Ni4Cu3Al (space group I4/mmm), (100) surface, 3.6 Å film by HSE12s → vacuum work function 4.76 eV
In1 S1 Se1 Zr1 (space group No. 160), (11-20) surface, 7.2 Å thin film by optB86b-vdW → vacuum work function 4.26 eV
Ga1 Sc1 (space group No. 63), (100) surface, 7.9 Å thin film by HISS → vacuum work function 3.59 eV
Ni2 Rh1 Sc3 Sn3 (space group No. 189), (10-10) surface, 6.3 Å thin film by r²SCAN+rVV10 → vacuum work function 3.85 eV
Ge1 Rh5 Sc6 (space group No. 71), (001) surface, 6.8 Å thin film by DFT (LDA) → vacuum work function 3.66 eV
Pt2 Ru1 Sc3 (space group No. 164), (10-10) surface, 15.8 Å thin film by GAM → vacuum work function 3.39 eV
Nb5IrRh4 (space group P4/mmm), (101) surface, 5.6 Å film by DFT (LDA) → vacuum work function 4.38 eV
Au2 Ga2 Hf1 La1 (space group No. 187), (11-20) surface, 8.9 Å thin film by r²SCAN+SOC → vacuum work function 4.26 eV
Sc5Ru4Ga (space group P4/mmm), (110) surface, 9.1 Å film by HISS → vacuum work function 4.01 eV
TaNb3O8 (space group Immm), (001) surface, 7.0 Å film by DFT-r2SCAN (remark: doubtful: the cell may not be fully relaxed) → vacuum work function 4.24 eV
Pd5 Si1 Zn2 (space group No. 55), (100) surface, 13.4 Å thin film by DFT-HSE06 → vacuum work function 4.48 eV
AlB2-type VB2 (space group P6/mmm), (10-11) surface, 7.8 Å film by r²SCAN+D3(BJ)-ATM → vacuum work function 4.60 eV [experiment: VB2 (P6/mmm): work function = 3.88 eV (probably effective work function, type uncertain, thermionic emission)]
Ca3 Ga2 Pt4 (space group No. 12), (110) surface, 7.8 Å thin film by DFT-HSE06 → vacuum work function 3.34 eV
ε-FeSi-type NiSi, (001) surface, 8.9 Å thin film by BLYP → vacuum work function 4.21 eV [experiment: NiSi (Pnma): work function = 4.82 eV]
Si2 Ti1 Zr2 (space group No. 127), (100) surface, 3.4 Å thin film by DFT-HSE06 → vacuum work function 3.59 eV
Ga2 Hf1 Y2, (100) surface slab, ca. 14 Å thick, in the ordered crystal's own setting, outermost Ga sites occupied by Pb by mTASK → vacuum work function 2.91 eV
CoAg3Cu2 (space group P3m1), (11-20) surface, 5.4 Å film by DFT-r2SCAN → vacuum work function 4.18 eV
Al4 Pd5 Ta1 (space group No. 123), (101) surface, 5.8 Å thin film by DFT-HSE06 (remark: doubtful: the k-mesh, or the interpolation on it, may be too coarse) → vacuum work function 4.23 eV
Cu1 Ni1 Pd1 (space group No. 107), (110) surface, 7.5 Å thin film by DFT-PBEsol → vacuum work function 5.03 eV
Hf1 N5 Nb1 Zr3 (space group No. 107), (110) surface, 4.5 Å thin film by DFT (LDA) → vacuum work function 2.50 eV
As1 Pd2 Se1 (space group No. 14), (001) surface, 5.7 Å thin film by DFT-HSE06 → vacuum work function 5.09 eV
Nb1 Pt3, (100) surface slab, ca. 9 Å thick by WC → vacuum work function 4.93 eV
La6RhCo2 (space group P-31m), (11-20) surface, 13.9 Å film by DFT-HSE06 → vacuum work function 2.62 eV
NbIr5Ga4 (space group P4/mmm), (110) surface, 4.2 Å film by DFT-PBEsol → vacuum work function 4.95 eV